Computed values

Formula; Symmetry; System; Functional; Remark; Result
the reaction H2O* + I* → HI* + OH* on Si-terminated PtSi(011) (axes b < a < c); -; -; harmonic transition-state theory on r2SCAN+rVV10//rev-vdW-DF2; the same calculation in rev-vdW-DF2 missed its lab check on barriers; "log10 k_fwd (s⁻¹ per site, unit coverages) at 200 °C 8.2; log10 k_fwd (s⁻¹ per site, unit coverages) at 300 °C 8.9; log10 k_fwd (s⁻¹ per site, unit coverages) at 400 °C 9.4; common logarithm of the rate constant of the back reaction in s⁻¹ per site, at 300 °C and unit coverages 11.3"
gaseous WOF4(NHMe2); -; name: (dimethylamine)tetrafluorooxotungsten; binary-encounter-Bethe (BEB) theory on Hartree-Fock orbitals with an ωB97M-V threshold; "not checked against measurements; Hartree-Fock's electronic state may differ from DFT's"; "rate coefficient for ionization by electron impact (Maxwell–Boltzmann distribution, k_BT_e = 2 eV) 7.1e-17 m³/s; rate coefficient for ionization by electron impact (Maxwell–Boltzmann distribution, k_BT_e = 3 eV) 8.9e-16 m³/s; rate coefficient for ionization by electron impact (Maxwell–Boltzmann distribution, k_BT_e = 5 eV) 8.9e-15 m³/s; rate coefficient for ionization by electron impact (Maxwell–Boltzmann distribution, k_BT_e = 10 eV) 6.7e-14 m³/s"
hydroxylated α-Al2O3(0001), with 15.3 bridging OH per nm²; -; "surface O atom (bonded to 2 H and 2 Al; donating an H bond to Cl, donating 2 H bonds to O; level with the adsorbate-free surface's top heavy atom) beside reacted HCl (split into Cl (with no bond to the surface) and H (on O)), coverage 0.73 per nm²"; PBEsol ΔSCF on r2SCAN+rVV10 geometries; "its lab check passed, but had no case like this; other products may be lower"; "O 1s XPS binding energy referred to the vacuum level of the surface before adsorption and calibrated to a single measured peak 537.26 eV; O 1s CLS relative to the substrate component 2.92 eV"
Mo-terminated A15 Mo3Al(001) / 4 atomic planes of hcp Ru(0001) / Mo-terminated A15 Mo3Al(001) junction; -; bottom-to-top order, 4:15:4 commensurate interface supercell (surface cells per layer), max. strain 2.3%, layer-to-layer twist of close-packed rows 14°, then 14°; RPBE; "the same calculation in r2SCAN missed its lab check; an idealized interface; a layer is distorted or partly rebuilt; a lower structure may exist"; W_adh between Ru and the upper Mo3Al slab 4.12 J m⁻²
hydrogen-passivated Si(100)-2×1 surface with a single H on every dimer atom; -; "O atom (in CO; bonded to C) of reacted CO (inserted into a surface Si-Si bond), adsorbed at an areal density of 0.85/nm²"; r2SCAN on r2SCAN+rVV10 geometries; other products may be lower; ground-state QTAIM charge of O -1.09 e
single W atom adsorbed on monolayer WSe2; -; -; transition-state theory on HSE06//r2SCAN+rVV10 with r2SCAN+rVV10's prefactor; "the same calculation in r2SCAN+rVV10 missed its lab check on barriers; the adatom is metastable, as it's lower once it enters or rearranges the surface"; "Γ_hop per path in the easiest direction at 25 °C 3.5e+10 s⁻¹; Γ_hop per path in the easiest direction at 100 °C 9.2e+10 s⁻¹"
Ta3Be2; P4/mbm; (001) top surface, current in that plane and perpendicular to [100], single crystal with fully diffuse surfaces; r2SCAN + a Boltzmann size-effect model; "not checked against measurements; its bulk resistivity comes from a calculation that missed its lab check; the phonons aren't converged"; "ρ(295 K) of a square wire, w = h = 5 nm 65.0 μΩ cm; ρ(295 K) of a square wire, w = h = 10 nm 51.0 μΩ cm; ρ(295 K) of a square wire, w = h = 20 nm 44.3 μΩ cm"
clean (100) surface of TiN; -; Br atom (bonded to Ti of the surface) of reacted HBr (split into Br (on Ti) and H (on Ti)), adsorbed at an areal density of 0.86/nm²; r2SCAN ΔSCF on r2SCAN+rVV10 geometries; "its lab check passed, but had no case like this; other products may be lower"; Br 3d5/2 binding energy (referenced to the Fermi level, calibrated to one measured line) 68.43 eV
reaction 2 Ni(CO)4(g) + SiH4(g) → Ni2Si(s) + 8 CO(g) + 2 H2(g); -; -; CCSD(T) with measured sublimation enthalpies and rev-vdW-DF2's formation energy of the solid; -; ΔH_rxn(298 K) 1.79 eV
a shorted capacitor of wurtzite Al0.67Sc0.33N (0001) between Mo(110) electrodes; -; 8 cation planes thick, ordered alloy with zigzag chains of the rarer cation, bcc Mo strained to fit the film, abrupt single-domain model, with 1 N added for each outermost cation at its top interface, polarized away from the top interface; TASK on r2SCAN+rVV10 geometries; "not checked against measurements; an electrode reconstructed"; ΔΦBn (top interface, vs. stoichiometric interface) 1.22 eV
dissociation of adsorbed SiI2OH into SiIOH* and I* on Si-terminated Mo3Si(110); -; -; optB88-vdW//rev-vdW-DF2; the same calculation in rev-vdW-DF2 missed its lab check; activation barrier relative to the adsorbed reactant 0.17 eV
bare NiSi(010), in the setting Pnma, whose b is the shortest axis; -; N atom (bonded to N, and to Ni of the surface) of intact adsorbed N2, coverage 0.89 per nm²; r2SCAN ΔSCF on r2SCAN+rVV10 geometries; "not checked against measurements; the thin slab distorts; the surface is metastable, as it has a lower form"; "shift in the nitrogen 1s binding energy with respect to nitrogen bonded to nitrogen in gaseous N2, once the adsorbate-free surface's work function is added -4.46 eV; initial-state term of ΔEB(N 1s) relative to N bonded to N in gaseous N2 (adsorbate-free work function φ added to the surface EB) 0.94 eV; final-state contribution to the N 1s core-level shift relative to N bonded to N in gas-phase N2 after adding the work function of the adsorbate-free surface -5.40 eV"
bixbyite indium oxide; Ia-3, cubic; O–Ti defect pair (O(i)–Ti(In)), charge 0, spin 1/2, on the In site with 6 O at a mean 2.19 Å, about C1 symmetry, nucleus: In with 6 O at 2.12 to 2.20 Å, 3.76 Å from the atom with the most spin; DD-PBE0 on HSE06 geometries; "this charge is never the stable one; the isotropic part lacks core polarization"; "indium-115 isotropic HFC constant -45.9 MHz; ¹¹⁵In dipolar hyperfine coupling T (A∥ = A_iso + 2T) 2.02 MHz"
reaction of adsorbed Zn(C2H5)2 with adsorbed IrCl(CO)3 to form adsorbed Zn(C2H5)2Cl and Ir(CO)3 on Ir(111); -; -; harmonic transition-state theory on RPBE//rev-vdW-DF2; "a reactant or product has no intact minimum; further bonds break past the saddle"; "log10 k_fwd (s⁻¹ per site, unit coverages) at 200 °C 11.6; log10 k_fwd (s⁻¹ per site, unit coverages) at 300 °C 11.8; log10 k_fwd (s⁻¹ per site, unit coverages) at 400 °C 11.9"
aqueous [Cr(HO2)2(H2O)4]⁺; -; "octahedral, quartet, ligand bound by 2 O, protonated at O ×2; ligand, in any protonation state: peroxide"; B3LYP-D4/C-PCM with no outer waters; -; "Cr–O bond distance to the ligand 1.906 Å; shortest chromium–water bond length 2.043 Å; longest Cr–water bond distance 2.079 Å"
amorphous In-Ga-Zn oxide (In:Ga:Zn = 4:2:3); -; "In atom (neighbours O at 2.12, 2.19, 2.19, 2.23, 2.24 and 2.47 Å; nearest metal Zn at 3.09 Å; 4.97 Å from the defect) at an O vacancy (charge +1; the missing O was bonded to 3 In and 1 Zn; nearest metals Zn at 2.0 Å, In at 2.1 Å, In at 2.6 Å, In at 3.1 Å and Zn at 3.6 Å)"; DFT (r2SCAN); "a learned potential made the glass; it may ionize in a larger cell; this form is never the stable one in HSE06"; "Ns↑ − Ns↓ in the atom's PAW sphere 0.008 electrons; p component of the local spin magnetization in the PAW sphere 0.004 electrons; atomic d spin population ρd within the PAW radius 0.001 electrons"
α-PbO2-phase TiO2 with 1 La on the Ti sublattice and 1 Cl on the O sublattice per 8-f.u. supercell; -; lowest in energy of the arrangements tried, cell shape and volume relaxed, space group P1; r2SCAN+rVV10; "not checked against measurements; the α-PbO2-type cell is partly reconstructed; the α-PbO2-type cell's phonons weren't tested"; "shortest lattice parameter 4.884 Å; intermediate unit-cell length 5.012 Å; largest unit cell length 5.666 Å; volume per formula unit 34.52 Å³; Δr_max from ideal atomic positions 0.95 Å"
NaAuSn; Pnma, orthorhombic; r2SCAN-relaxed structure, b < a < c; DFT (r2SCAN); -; "areal ballistic conductance for transport normal to the (001) plane 0.300 ×10¹⁵ S/m²; areal ballistic conductance for transport normal to the (100) plane 0.230 ×10¹⁵ S/m²; areal ballistic conductance for transport normal to the (010) plane 0.349 ×10¹⁵ S/m²; areal ballistic conductance for transport normal to the (110) plane 0.317 ×10¹⁵ S/m²; areal ballistic conductance for transport normal to the (101) plane 0.280 ×10¹⁵ S/m²; areal ballistic conductance for transport normal to the (011) plane 0.341 ×10¹⁵ S/m²"
HCOOH adsorption complex on hydroxylated wz-ZnO(10-10) (3.0 terminal OH/nm², 3.0 bridging OH/nm², 3.0 H2O/nm²); -; coverage 0.75 per nm², reacted: split into CHO2 (on Zn) and H (on O), 1 O-H bond opened; RPBE-D3//r2SCAN+rVV10; "not checked against measurements; other products may be lower"; reactive chemisorption energy, gas-phase reference (negative = exothermic) -0.82 eV
thermal ALD of NiAl on Al/Ni-terminated NiAl(110) from Ni(CH2CHCH2)Cp, then AlI3, then H2; -; doses: 10 Pa for 2 s then 100 Pa for 10 s then 100 Pa for 10 s, with 5 s purges; a mean-field microkinetic model on optB88-vdW//rev-vdW-DF2 (worse than guessing on published processes); "this model missed its lab check; the model has no sink for the precursor's carbon, so any that stays limits growth; self-limited growth"; "net GPC (Al, 400 °C) 0.38 atoms/nm²; net GPC (Ni, 400 °C) 0.43 atoms/nm²"
wurtzite AlN; P63mc; V on Al's site, neutral, 2 unpaired electrons, 1e20 defects/cm³, averaged over directions; HSE06 (partly with r2SCAN force constants) + T-matrix and Boltzmann transport; "the same calculation in r2SCAN missed its lab check; leaves out scattering by the defect's spin or reorientation"; "κ_lat at 300 K with the defects modeled as pure mass disorder 244 W/(m·K); lattice thermal conductivity at 300 K with defect scattering from force-constant changes only 255 W/(m·K)"
wurtzite ZnO with Mg on 4.17% of the cation sites; -; stress-free, one quasi-random Zn46Mg2O48 cell; hybrid DFT (HSE06); this method missed its lab check; calculated energy band gap (counting any defect levels) 2.62 eV
gaseous Ni(iPr-amd); -; name: (N,N'-diisopropylacetamidinato)nickel; ωB97M-V without VV10//ωB97X-D3(BJ); -; electric dipole moment 0.08 D
SiH(OH)-Si bond cleavage on model Si(100) (edge of a Si10 cage, H caps, etchant: HF2⁻, solvent: water); -; plus 3 explicit H2O, etchant conc. 1 M, proceeding associatively; PBE0-D3(BJ)/SMD//B3LYP-D4; "this method missed its lab check; the vibrations don't confirm a saddle"; free energy of the Si–Si cleavage transition state TS2 at 25 °C relative to the reactants at infinite separation 61.3 kJ/mol